DFT results

Compound	Space group	System	observed	Theory	Result
bismuth antimonate	No. 65	+2.4% [010] uniaxial strain	-	GW (G0W0@PBE)	theoretical smallest direct gap 2.797 eV
ordered Ga0.8Al0.2P	No. 160	-	-	r2SCAN	energy of formation -0.57 eV/atom
magnesium sulfide	No. 186	-2.25% (11-20) biaxial strain, out-of-plane dimension fixed	-	HSE06	theoretical smallest direct gap 4.750 eV
Al3P2As	No. 156	-0.8% equibiaxial strain in (0001)	-	HSE06@PBE	theoretical band gap 1.95 eV
RuCoNi2	No. 216	-	-	PBEsol	density 10.05 g/cm³; mean distance to the nearest neighbour 2.460 Å; lattice constant a 5.681 Å; mean distance from the Ru site to its 8 nearest neighbours 2.460 Å
Ge3Si	P3m1	-	-	r2SCAN	volume 22.1 Å³/atom
Pb3HfZrO7	No. 107	-	-	MACE-MPA-0 (machine-learned potential)	lowest optical phonon at the zone centre (negative if imaginary) -94.42 cm⁻¹
silica	No. 180	+3% equibiaxial strain in (10-10)	SiO2 (amorphous): electron mass 0.5 m_e (film, tunnelling effective mass, thermally grown thin oxide, Fowler-Nordheim tunnelling)	PBEsol	mean electron mass 0.52 m_e
CsCl-type InRh	-	-	-	PET-OMat-S (machine-learned potential)	bulk modulus 143 GPa
GeSn3O8	P2/m	-	-	PBEsol	theoretical smallest direct gap 0.958 eV
Ge2SnSiO8	No. 6	+0.5% equibiaxial strain in (001)	-	rigid-ion Morse (force field)	volume 9.8 Å³/atom
In4Al2N4AsP	No. 8	+2% [010] uniaxial strain	-	PBEsol	volume 17.2 Å³/atom